Simulation summary

CuHgSeI in Pna21 was studied in HSE06+D3, where its computed minimum direct band gap equals 1.64 eV, its ρ equals 7.25 g/cm³ and its formation energy ΔEcp relative to the most competing phases equals -2 meV per atom.